tetragonal Y2La4Pd3Pt3 in I4/mmm
functional: optB88-vdW
density of states within about 0.4 eV of the Fermi energy: 0.797 states/eV per atom

orthorhombic Hf6W3Pd2Au in Cmmm
functional: r2SCAN
density of states within about 0.4 eV of the Fermi energy: 0.692 states/eV per atom
highest Γ-point phonon frequency of the simulation cell: 170.4 cm-1
mixing energy relative to Hf2WPd and Hf2WAu in the P4/mmm structure: 4.155 meV per atom

tetragonal Co3Al in I4/mmm
functional: r2SCAN
density of states within about 0.4 eV of the Fermi energy: 0.766 states/eV per atom
spin polarization near EF: -61.31 %
max. atomic spin moment ms: 2.094 μB

tetragonal Cu8Ge in I4/mmm
functional: vdW-DF-cx
density of states within about 0.4 eV of the Fermi energy: 0.292 states/eV per atom

tetragonal Hf4ZrTiSn2 in I4/mmm
functional: LDA
density of states within about 0.4 eV of the Fermi energy: 1.181 states/eV per atom

tetragonal Mg2HfZr7Zn2 in I4mm, uniaxial [001] strain of +2%
functional: PBEsol
density of states within about 0.4 eV of the Fermi energy: 0.957 states/eV per atom
strain energy Es: 0.682 meV per atom
longitudinal stress in uniaxial tension (+) or compression (−): 0.485 GPa

hexagonal Hf2Zr3NbN6 in P-6m2
functional: OFR2
density of states within about 0.4 eV of the Fermi energy: 0.296 states/eV per atom

Ni5AuSn6 in R-3
functional: LDA
density of states within about 0.4 eV of the Fermi energy: 0.491 states/eV per atom

trigonal VCr2S6 in P-31m
functional: rVV10
density of states within about 0.4 eV of the Fermi energy: 0.657 states/eV per atom
spin polarization near EF: 71.38 %
highest Γ-point phonon frequency of the simulation cell: 331.3 cm-1
max. atomic spin moment ms: 2.352 μB

tetragonal Zr4Se3S in I4mm
functional: optB88-vdW
density of states within about 0.4 eV of the Fermi energy: 0.630 states/eV per atom

Ba4CuAu in P2/m
functional: HSE06
density of states within about 0.4 eV of the Fermi energy: 0.848 states/eV per atom
highest Γ-point phonon frequency of the simulation cell: 92.66 cm-1

WCu4 in C2/m
functional: r2SCAN
density of states within about 0.4 eV of the Fermi energy: 0.429 states/eV per atom

AgPd in P4/mmm, 3 + 3 superlattice
functional: r2SCAN
density of states within about 0.4 eV of the Fermi energy: 0.859 states/eV per atom
orientationally averaged unscreened plasma frequency: 5.447 eV
bare in-plane plasma frequency ωp,ab: 5.783 eV
intraband plasma energy for polarisation parallel to the c axis: 4.705 eV
mean ρ0 × λ over crystal directions: 9.554 10⁻¹⁶ Ω m²
ρλ figure of merit for basal-plane transport: 8.102 10⁻¹⁶ Ω m²

L10 MnPd, uniaxial [001] strain of +1%
functional: r2SCAN
density of states within about 0.4 eV of the Fermi energy: 0.327 states/eV per atom
highest Γ-point phonon frequency of the simulation cell: 210.8 cm-1
max. atomic spin moment ms: 4.245 μB
strain energy Es: 0.390 meV per atom
longitudinal stress in uniaxial tension (+) or compression (−): 0.776 GPa
measured: unstrained MnPd (CuAuI type, P4/mmm): ordered moment = 4.4 μB (for Mn, 298 K, neutron diffraction)

trigonal ZrTa5C6 in P-3m1
functional: vdW-DF-cx
density of states within about 0.4 eV of the Fermi energy: 0.302 states/eV per atom

L10 IrMn in P4/mmm
functional: PBEsol
density of states within about 0.4 eV of the Fermi energy: 0.974 states/eV per atom
max. atomic spin moment ms: 2.006 μB

HfZrPt2Ga4 in Amm2
functional: WC
density of states within about 0.4 eV of the Fermi energy: 0.396 states/eV per atom

orthorhombic titanium ditelluride in Fdd2
functional: PBEsol
density of states within about 0.4 eV of the Fermi energy: 0.554 states/eV per atom

Al2InP3 in P6322
functional: WC
density of states within about 0.4 eV of the Fermi energy: 0.314 states/eV per atom

cubic Au4In7Pd in P-43m
functional: r2SCAN
density of states within about 0.4 eV of the Fermi energy: 0.394 states/eV per atom

monoclinic Y3GaSe2 in C2/m
functional: r2SCAN
density of states within about 0.4 eV of the Fermi energy: 0.244 states/eV per atom

BaSrAu4Ag2Zn4 in C2/m
functional: r2SCAN
density of states within about 0.4 eV of the Fermi energy: 0.350 states/eV per atom
highest Γ-point phonon frequency of the simulation cell: 175.6 cm-1
mixing energy relative to SrAu2AgZn2 and BaAu2AgZn2 in the P-3m1 structure: 4.301 meV per atom

BaPdGe3 in Fmm2
functional: LDA
density of states within about 0.4 eV of the Fermi energy: 0.331 states/eV per atom

Fe4BiAs in Imma
functional: optB88-vdW
density of states within about 0.4 eV of the Fermi energy: 0.798 states/eV per atom
spin polarization near EF: -28.04 %
max. atomic spin moment ms: 2.655 μB